The reaction Si-H* + PH2(tBu) → Si-PH2* + isobutane (PH2(tBu) = (tert-butyl)phosphine) on (110) face of silicon in which every outermost atom carries one hydrogen atom (1.25 nm² of surface per supercell) was studied in HSE06-D3(BJ)//r2SCAN+rVV10 (remark: not checked against measurements), where its reaction energy from the separated reactants to the separated products equals -0.81 eV. Within PBE0-D3(BJ)//ωB97X-D3(BJ), the reaction ZnCl(NiPr2)(g) + e⁻ → Zn(NiPr2)(g) + Cl⁻(g) (remark: not checked against measurements) is found to have a thermodynamic threshold (T = 0 K) of 1.11 eV.